Simulation summary

Crystal & Space group & Case & Functional & Remark & Result \\
\hline
HfVN$_2$ & I4$_1$/amd & - & r²SCAN+rVV10 & not the ground state & average DOS within approximately ±0.2 eV of the Fermi level 0.626 states/eV per atom; spin polarization around the Fermi energy 69.94 %; maximum local spin moment 1.830 Bohr magnetons \\
Ti$_3$Pt & Pm-3n & pressure: 4.5 GPa & r²SCAN & - & average DOS within approximately ±0.2 eV of the Fermi level 1.148 states/eV per atom \\
Hf$_2$AlC & R-3m & - & r²SCAN+SOC & - & average DOS within approximately ±0.2 eV of the Fermi level 0.259 states/eV per atom; ⟨v$_F$⟩ 5.940 10⁵ m/s \\
Mo$_4$CuPt$_3$ & Amm2 & - & r²SCAN+SOC & - & average DOS within approximately ±0.2 eV of the Fermi level 0.618 states/eV per atom \\
ordered AgInSe$_{1.5}$S$_{0.5}$ & Pm & +1% strain applied along the [010] axis & LAK & - & average DOS within approximately ±0.2 eV of the Fermi level 0.033 states/eV per atom \\
LiAg2Al & Fm-3m & on the lattice of YAg2Al & optB88-vdW & - & average DOS within approximately ±0.2 eV of the Fermi level 0.332 states/eV per atom; ⟨v$_F$⟩ 10.70 10⁵ m/s \\
Pd$_2$Ge & I4/mmm & - & LDA & - & average DOS within approximately ±0.2 eV of the Fermi level 0.290 states/eV per atom; ⟨v$_F$⟩ 9.275 10⁵ m/s; ΔE (vs. P-62m phase) 108.8 meV per atom \\
YLu$_3$Sb$_2$Se$_2$ & Cm & - & optPBE-vdW & - & average DOS within approximately ±0.2 eV of the Fermi level 0.404 states/eV per atom \\
Cu2Zn3 & P-3m1 & on the lattice of Cu2Al3 & rMS-RPBEl & - & average DOS within approximately ±0.2 eV of the Fermi level 0.351 states/eV per atom \\
CePdBi & P6$_3$/mmc & in the unit cell of CePdSb & PBEsol+SOC & - & average DOS within approximately ±0.2 eV of the Fermi level 2.758 states/eV per atom; maximum local spin moment 0.794 Bohr magnetons; magnitude of the largest atomic orbital magnetic moment 0.631 Bohr magnetons \\
TiMoCN & R-3m & in the unit cell of TiNbCN & N12 & - & average DOS within approximately ±0.2 eV of the Fermi level 0.586 states/eV per atom \\
Ta$_2$Mo$_3$ & R-3m & - & r²SCAN & - & average DOS within approximately ±0.2 eV of the Fermi level 0.444 states/eV per atom \\
ZrTa$_2$Nb$_2$ & C2/m & - & LDA & - & average DOS within approximately ±0.2 eV of the Fermi level 1.577 states/eV per atom \\
dimanganese phosphide & I4/mcm & - & r²SCAN & - & average DOS within approximately ±0.2 eV of the Fermi level 1.056 states/eV per atom \\
W$_4$GaGe & P4/mmm & - & HISS+SOC & - & average DOS within approximately ±0.2 eV of the Fermi level 0.576 states/eV per atom \\
VWCN & P3m1 & +0.8% strain applied along the [11-20] axis & OFR2 & - & average DOS within approximately ±0.2 eV of the Fermi level 0.200 states/eV per atom; ⟨v$_F$⟩ 2.722 10⁵ m/s \\
TiCu$_5$ & Cmmm & - & PBEsol & - & average DOS within approximately ±0.2 eV of the Fermi level 0.764 states/eV per atom; Voigt–Reuss–Hill shear modulus 50.71 GPa; Hill-averaged Young's modulus 137.5 GPa; Poisson's ratio (Voigt–Reuss–Hill average) 0.356; longitudinal acoustic velocity (polycrystalline average) 5.219 km s⁻¹; transverse wave speed c$_T$ in a polycrystalline solid 2.470 km s⁻¹ \\
MnIn & P6/mmm & - & PBEsol & - & average DOS within approximately ±0.2 eV of the Fermi level 1.046 states/eV per atom; spin polarization around the Fermi energy -51.23 %; maximum local spin moment 2.851 Bohr magnetons \\
BaAg$_3$Ga & I4mm & - & PBEsol & - & average DOS within approximately ±0.2 eV of the Fermi level 0.515 states/eV per atom \\
TiIr7 & Fm-3m & - & r²SCAN+SOC & - & average DOS within approximately ±0.2 eV of the Fermi level 0.620 states/eV per atom \\
Ag$_3$Au$_5$ & Amm2 & - & r²SCAN+rVV10+SOC & - & average DOS within approximately ±0.2 eV of the Fermi level 0.291 states/eV per atom \\
MgCeCo$_2$P$_2$ & P-3m1 & - & r²SCAN & - & average DOS within approximately ±0.2 eV of the Fermi level 0.939 states/eV per atom; Voigt–Reuss–Hill shear modulus 79.77 GPa; Hill-averaged Young's modulus 200.1 GPa; C11 248.2 GPa; C12 93.70 GPa; C13 73.69 GPa \\
V$_6$Mo & R-3 & biaxially strained by +3% in the (0001) plane & r²SCAN & - & average DOS within approximately ±0.2 eV of the Fermi level 1.405 states/eV per atom; energy relative to the unstrained structure 11.08 meV per atom; avg. in-plane stress (+ = tension) 3.916 GPa \\
ZrRh$_2$Zn & Fm-3m & in the unit cell of TiRh$_2$Zn & HSEsol+SOC & - & average DOS within approximately ±0.2 eV of the Fermi level 0.107 states/eV per atom \\
Mo2Sn3Si & Fmm2 & - & HSEsol & - & average DOS within approximately ±0.2 eV of the Fermi level 0.248 states/eV per atom \\
MoIn & P21/m & - & HSE06 & - & average DOS within approximately ±0.2 eV of the Fermi level 0.530 states/eV per atom; ⟨v$_F$⟩ 5.045 10⁵ m/s \\
Pb2CrO4 & I4/mmm & on the lattice of Ba2CrO4 & LDA+U & - & average DOS within approximately ±0.2 eV of the Fermi level 0.415 states/eV per atom; spin polarization around the Fermi energy 98.85 %; maximum local spin moment 2.228 Bohr magnetons \\
WMo$_2$ & P4/mmm & in the unit cell of TaMo$_2$ & LDA & - & average DOS within approximately ±0.2 eV of the Fermi level 0.557 states/eV per atom \\
Sr2Ag3In & Cm & - & SG4 & - & average DOS within approximately ±0.2 eV of the Fermi level 0.594 states/eV per atom \\
W$_8$Hg & I4/mmm & +3.6% strain applied along the [001] axis & LDA & - & average DOS within approximately ±0.2 eV of the Fermi level 0.765 states/eV per atom; energy relative to the unstrained structure 19.91 meV per atom; axial stress under uniaxial loading (tensile positive) 10.97 GPa \\
rocksalt titanium(III) nitride & Fm-3m & biaxially strained by +2% in the (111) plane & r²SCAN & - & average DOS within approximately ±0.2 eV of the Fermi level 0.425 states/eV per atom; ⟨v$_F$⟩ 6.961 10⁵ m/s; energy relative to the unstrained structure 13.62 meV per atom; avg. in-plane stress (+ = tension) 11.26 GPa \\
WNb2C3 & Amm2 & - & WC & - & average DOS within approximately ±0.2 eV of the Fermi level 0.627 states/eV per atom \\